[optB88-vdW] ZrNb3C4 (#47): near-Fermi-level density of states (DOS, window half-width ≈ 0.2 eV) = 0.362 states/eV per atom
[r2SCAN+D3(BJ)-ATM] Nb5Mo3 (#123), (100)-plane biaxial strain: -1%: near-Fermi-level density of states (DOS, window half-width ≈ 0.2 eV) = 0.727 states/eV per atom, strain energy = 4.537 meV atom⁻¹, mean in-plane stress σ∥ (positive = tensile) = -4.383 GPa